Calculated properties

According to DFT-PBEsol, the band of the N-H stretch of hydrogen-bonded NH2 bonded to Hf and Si (one mode per cell) at the reacting site after the step N-HfCl3* + NH3 → N-HfCl2(NH2)* + HCl (earlier: HfCl4 binds at N-H and loses Cl as HCl) on β-Si3N4(0001) with 6.0 NH2 and 6.0 NH per nm² (1.5 nm² cell) (remark: not checked against measurements; the product may have lower forms; rough, from few k-points) has an IR intensity per cell summed over both in-plane directions of 450 km/mol. According to r²SCAN+rVV10, the band of the umbrella of CH3 bonded to Si (3 modes per cell) at the reacting site after the step O-H* + SiMe3(NMe2) → O-SiMe3* + HNMe2 on hydroxylated monoclinic ZrO<sub>2</sub>(-111) (bridging OH density 4.5 nm⁻²) (supercell cross-section 1.3 nm²) (remark: not checked against measurements; the product may have lower forms) has an I<sub>IR</sub> per cell (E ⊥ surface) of 18 km/mol. According to DFT-PBEsol, the band of the bend of GeH bonded to Ge and two Si (2 modes per cell) at the reacting site after the step AsH3(g) → AsH2* + H* (at the two atoms of one dimer (bare Ge and bare Ge)) on otherwise H-covered Si(001)-2×1 (2.4 nm² cell) (remark: not checked against measurements; the product may have lower forms) has an I<sub>IR</sub> per cell (E ⊥ surface) of 0.3 km/mol. According to DFT-PBEsol, the band of the symmetric C-H stretch of CH3 bonded to C (one mode per cell) at the reacting site after the step O-H* + Si(nPr)(OMe)3 → O-Si(nPr)(OMe)2* + MeOH on a-SiO<sub>2</sub> terminated by OH at an areal density of 4.1 nm⁻² (supercell cross-section 1.5 nm²) (remark: not checked against measurements; one small patch, and a learned potential made the glass; the product may have lower forms) has an I<sub>IR</sub> per cell (E ⊥ surface) of 12 km/mol. According to rev-vdW-DF2, the band of the symmetric C-H stretch of CH3 bonded to C (one mode per cell) at the reacting site after the step O-H* + ZnEt2 → O-ZnEt* + C2H6 on hydroxylated monoclinic HfO2(-111), with 2.3 terminal OH and 2.3 bridging OH per nm² (1.3 nm² cell) (remark: not checked against measurements; the product may have lower forms) has an I<sub>IR</sub> per cell (E ⊥ surface) of 0.9 km/mol. At the rev-vdW-DF2 level, the band of the Si-H stretch of SiH bonded to two Ge (one mode per cell) at the reacting site after the step Cl* + H* → HCl(g) (with both atoms from the first of two neighbouring top atoms that aren't dimerised (SiH-Cl and SiH-H); each site atom also has an outer H) on otherwise H-covered Ge(001)-2×1, with its top layer of Si (supercell cross-section 2.6 nm²) (remark: not checked against measurements; the product may have lower forms) shows an I<sub>IR</sub> per cell (E ⊥ surface) of 17 km/mol. At the DFT-PBEsol level, the band of the wag of AsH2 bonded to Si (one mode per cell) at the reacting site after the step AsH3(g) → AsH2* + H* (at the two atoms of one dimer (bare Si and bare Si)) on clean Si0.5Ge0.5(001)-2×1 (supercell cross-section 2.5 nm²) (remark: not checked against measurements; the product may have lower forms) shows an I<sub>IR</sub> per cell (E ⊥ surface) of 3.1 km/mol. At the DFT-PBEsol level, the band of the Mo-Cl stretch of Cl bonded to Mo (mixed with the motion of the slab's own bonds; one mode per cell) at the reacting site after the step MoO2Cl2 → MoO2Cl* + Cl* on bare AlN(10-10) (supercell cross-section 0.9 nm²) (remark: not checked against measurements; the product may have lower forms; less sure, as it couples to atoms that were held; rough, from few k-points) shows an IR intensity per cell summed over both in-plane directions of 25 km/mol. According to DFT-PBEsol, the band of the antisymmetric Si-H stretch of SiH3 bonded to Si (4 modes per cell) at the reacting site after the step Si2H6(g) → SiH3* + SiH3* (at the two atoms of one dimer (bare Si and bare Si)) on otherwise H-covered Si0.25Ge0.75(001)-2×1 (2.5 nm² cell) (remark: not checked against measurements; the product may have lower forms) has an I<sub>IR</sub> per cell (E ⊥ surface) of 15 km/mol. At the DFT-PBEsol level, the band of the bend of OH bonded to two Al (the 4th highest in wavenumber of 5 such; one mode per cell) at the reacting site after the step O-H* + MoCl5 → O-MoCl4* + HCl on hydroxylated α-Al2O3(0001), with 15.3 bridging OH per nm² (1.4 nm² cell) (remark: not checked against measurements; the product may have lower forms) shows an I<sub>IR</sub> per cell (E ⊥ surface) of 16 km/mol. According to DFT-PBEsol, the band of the skeletal bend at CH bonded to two C (mixed with the skeletal bend at C bonded to two C and N; the 3rd highest in wavenumber of 5 such; one mode per cell) at the reacting site after the step aniline → NHPh* + H* (aniline dissociates at a bond to H) on bare Cu(111) (0.9 nm² cell) (remark: not checked against measurements; the product may have lower forms) has an I<sub>IR</sub> per cell (E ⊥ surface) of 6.2 km/mol.